Calculated properties

- polar orthorhombic (Pca21) Hf₀.₅Zr₀.₅O₂ with Zn on 3.12% of the cation sites and compensating vacancies on 1.56% of the O sites, (111)-oriented film at 0% biaxial strain, single Zr₁₆Hf₁₅ZnO₆₃ special quasirandom structure, lowest unconstrained polarization-switching path found for 32 formula units: r2SCAN+rVV10 volume per cation site (at the transition state) 33.52 Å³, calculated band gap (at the transition state) 4.4 eV
- La+Ta co-substituted Hf₀.₅Zr₀.₅O₂ with the tetragonal P42/nmc structure (cation-site fractions: 6.25% La, 6.25% Ta), polar-phase (001) in-plane lattice, ε∥ = +2%, this phase in its lowest-energy epitaxial orientation, single quasirandom Hf₁₄Zr₁₄La₂Ta₂O₆₄ supercell: r2SCAN+rVV10 (remark: the tetragonal cell is distorted, and is tetragonal only on average) volume per cation site 35.55 Å³, mean in-plane stress (positive if tensile) -0.1 GPa
- polar orthorhombic (Pca21) Hf0.25Zr0.75O2 with Sc on 12.5% of the cation sites and compensating vacancies on 3.12% of the O sites, stress-free, one quasi-random Zr21Hf7Sc4O62 cell, uniform polarization reversal through the tetragonal structure: r2SCAN+rVV10 volume per cation site (at the transition state) 33.53 Å³, calculated band gap (at the transition state) 4.3 eV
- wurtzite ZnO with Se on 2.08% of the anion sites, stress-free, Zn48O47Se cell, lowest unconstrained path found for polarization reversal in 48 formula units: r2SCAN+rVV10 volume per cation site (at the transition state) 24.26 Å³, c/a ratio (at the transition state) 1.615, calculated band gap (at the transition state) 1.1 eV
- wurtzite GaN with Be on 4.17% of the cation sites and Si on 4.17% of the cation sites, stress-free, one quasi-random Ga44Be2Si2N48 cell, uniform polarization reversal through the layered hexagonal structure: r2SCAN+rVV10 volume per cation site (at the transition state) 21.80 Å³, c/a ratio (at the transition state) 1.443, calculated band gap (at the transition state) 2.0 eV
- Y-doped ferroelectric HfO₂ (Pca21, 12.5% cation substitution, 3.12% of O sites vacant for charge compensation) with dopants filling adjacent (001) cation planes one after another, stress-free Hf₂₈Y₄O₆₂ supercell, uniform polarization switching through the Pbcm phase, oxygen passing through the cation planes: r2SCAN+rVV10 (remark: a more distorted form of the stress-free polar phase is lower; includes an atom's hop to another site) volume per cation site (at the transition state) 33.22 Å³, calculated band gap (at the transition state) 3.9 eV
- Ca and Ti co-doped wurtzite AlN (16.7% and 16.7% of cation sites, respectively), uniform switching path through layered-hexagonal, (0001) film, ε_biax = 0%, one quasirandom Al₃₂Ca₈Ti₈N₄₈ cell: r2SCAN+rVV10 volume per cation site (at the transition state) 20.79 Å³, c/a ratio (at the transition state) 1.399, calculated band gap (at the transition state) 0.8 eV